{"formula": "monoclinic HfMgNa2Te4", "sg": "P2/m", "xc": "r²SCAN", "density [g/cm³]": 5.45, "energy above competing phases [meV/atom]": 23, "cohesive energy [eV/atom]": 3.49}
{"formula": "tetragonal As3Na2Rh4Si", "sg": "P-4m2", "case": "non-spin-polarized", "xc": "r²SCAN", "density [g/cm³]": 6.90, "cohesive energy [eV/atom]": 4.27, "states at Fermi level [per eV per atom]": 0.473}
{"formula": "MgRhIr2AlGe", "sg": "Pnma", "xc": "r²SCAN", "density [g/cm³]": 12.25, "cohesive energy [eV/atom]": 5.47, "states at Fermi level [per eV per atom]": 0.303}
{"formula": "Pb3Mn2V3O12F", "sg": "P63/m", "xc": "r²SCAN", "density [g/cm³]": 6.22, "energy above competing phases [meV/atom]": 63, "cohesive energy [eV/atom]": 5.23}
{"formula": "tetragonal CuK5Na24", "sg": "I-42m", "xc": "r²SCAN", "density [g/cm³]": 1.07, "cohesive energy [eV/atom]": 1.09, "states at Fermi level [per eV per atom]": 0.442}
{"formula": "rhombohedral Sc4Hf3Zr2C6N2HF", "sg": "R-3m", "xc": "r²SCAN", "density [g/cm³]": 7.31, "energy above competing phases [meV/atom]": 23, "cohesive energy [eV/atom]": 6.97, "states at Fermi level [per eV per atom]": 0.14}
{"formula": "monoclinic BiNdO6Sr2", "sg": "P2_1/c", "xc": "r²SCAN", "density [g/cm³]": 6.65, "energy above competing phases [meV/atom]": -25}
{"formula": "orthorhombic C3In2N6", "sg": "Pnnm", "xc": "r²SCAN", "density [g/cm³]": 3.85, "cohesive energy [eV/atom]": 5.12}
{"formula": "cubic Nb2Re3Ta2W", "sg": "Pn-3m", "xc": "r²SCAN", "density [g/cm³]": 16.38, "energy above competing phases [meV/atom]": 17, "cohesive energy [eV/atom]": 7.77, "states at Fermi level [per eV per atom]": 0.51}
{"formula": "tetragonal AsIn", "sg": "P4_2/mnm", "experimental value": "AsIn (F-43m): density = 5.66 g/cm³ (300 K), cohesive energy = 3.1 eV per atom (298 K)", "xc": "r²SCAN+rVV10", "density [g/cm³]": 5.31, "energy above competing phases [meV/atom]": 78, "cohesive energy [eV/atom]": 3.14}
{"formula": "HfPdGe", "sg": "F-43m", "xc": "r²SCAN", "density [g/cm³]": 10.46, "energy above competing phases [meV/atom]": 82, "cohesive energy [eV/atom]": 5.56}
{"formula": "cubic K2Pd6Si", "sg": "Fm-3m", "xc": "r²SCAN", "density [g/cm³]": 7.52, "energy above competing phases [meV/atom]": 128, "cohesive energy [eV/atom]": 3.61, "states at Fermi level [per eV per atom]": 0.31}
{"formula": "orthorhombic AlCd2Pt5Si7", "sg": "Imm2", "xc": "r²SCAN", "density [g/cm³]": 9.29, "energy above competing phases [meV/atom]": 6, "cohesive energy [eV/atom]": 4.99, "states at Fermi level [per eV per atom]": 0.26}
{"formula": "cubic NbTcTe", "sg": "F-43m", "xc": "r²SCAN", "density [g/cm³]": 8.86, "energy above competing phases [meV/atom]": 175, "cohesive energy [eV/atom]": 5.24}
{"formula": "rhombohedral KPt4Th", "sg": "R-3m", "xc": "r²SCAN", "density [g/cm³]": 14.55, "energy above competing phases [meV/atom]": 71, "cohesive energy [eV/atom]": 5.70, "states at Fermi level [per eV per atom]": 0.65}
{"formula": "hexagonal ClNSc2", "sg": "P6_3/mmc", "xc": "r²SCAN", "density [g/cm³]": 3.92, "energy above competing phases [meV/atom]": 95, "cohesive energy [eV/atom]": 5.40, "states at Fermi level [per eV per atom]": 0.23}
{"formula": "Be3SiPS2Cl3", "sg": "C222", "xc": "r²SCAN+rVV10", "density [g/cm³]": 2.34, "energy above competing phases [meV/atom]": 59, "cohesive energy [eV/atom]": 4.18}
{"formula": "cubic Cs2Sn2Te3", "sg": "I2_13", "xc": "r²SCAN+rVV10", "density [g/cm³]": 3.90, "energy above competing phases [meV/atom]": 148, "cohesive energy [eV/atom]": 2.93}
{"formula": "rhombohedral Ca4N7Zr4", "sg": "R3m", "xc": "r²SCAN", "density [g/cm³]": 4.84, "cohesive energy [eV/atom]": 5.91, "states at Fermi level [per eV per atom]": 0.218}
{"formula": "RhZnP", "sg": "Pnma", "xc": "r²SCAN", "density [g/cm³]": 7.75, "energy above competing phases [meV/atom]": 161, "cohesive energy [eV/atom]": 3.87, "states at Fermi level [per eV per atom]": 0.62}
{"formula": "monoclinic BeNiO3", "sg": "C2/m", "xc": "r²SCAN+rVV10", "density [g/cm³]": 4.81, "cohesive energy [eV/atom]": 5.12}
{"formula": "Sn3O4", "sg": "P21/c", "xc": "r²SCAN", "density [g/cm³]": 5.94, "energy above competing phases [meV/atom]": 15, "cohesive energy [eV/atom]": 4.61}
{"formula": "monoclinic Na15SrO(CN2)7(OH)", "sg": "Cm", "xc": "r²SCAN+rVV10", "density [g/cm³]": 2.44, "energy above competing phases [meV/atom]": 32, "cohesive energy [eV/atom]": 4.46}
{"formula": "cubic IrPS", "sg": "P2_13", "experimental value": "IrPS (pyrite type): density = 9.4 g/cm³ (298 K, X-ray density)", "xc": "r²SCAN+rVV10", "density [g/cm³]": 9.38, "energy above competing phases [meV/atom]": 14, "cohesive energy [eV/atom]": 5.62}
{"formula": "rhombohedral Cu4Pd4PtZn", "sg": "R3m", "xc": "HSE06+D3", "density [g/cm³]": 12.15, "energy above competing phases [meV/atom]": 10}
{"formula": "orthorhombic MgPRu", "sg": "Pnma", "xc": "r²SCAN", "density [g/cm³]": 5.94, "energy above competing phases [meV/atom]": -36, "cohesive energy [eV/atom]": 4.49, "states at Fermi level [per eV per atom]": 0.40}
{"formula": "trigonal Hg3Se16W8", "sg": "P-3m1", "xc": "r²SCAN+rVV10", "density [g/cm³]": 9.14, "energy above competing phases [meV/atom]": 26, "cohesive energy [eV/atom]": 4.69}
{"formula": "orthorhombic FeGePtRu", "sg": "Pmn2_1", "xc": "r²SCAN", "density [g/cm³]": 12.67, "energy above competing phases [meV/atom]": 181, "cohesive energy [eV/atom]": 5.28, "states at Fermi level [per eV per atom]": 0.48}
{"formula": "rhombohedral Ba2Ga12La5Sr", "sg": "R-3m", "xc": "r²SCAN+rVV10", "density [g/cm³]": 5.61, "energy above competing phases [meV/atom]": 16, "cohesive energy [eV/atom]": 3.90, "states at Fermi level [per eV per atom]": 0.56}
{"formula": "orthorhombic Ir2La2O7", "sg": "Pnnm", "xc": "r²SCAN", "density [g/cm³]": 8.81, "energy above competing phases [meV/atom]": 106, "cohesive energy [eV/atom]": 5.94}
{"formula": "orthorhombic AgMo3O10", "sg": "Pnna", "xc": "r²SCAN+U", "density [g/cm³]": 3.24, "energy above competing phases [meV/atom]": 87}
{"formula": "orthorhombic BiCsMo2O8", "sg": "Pccm", "xc": "r²SCAN", "density [g/cm³]": 5.44, "energy above competing phases [meV/atom]": -17, "cohesive energy [eV/atom]": 5.14}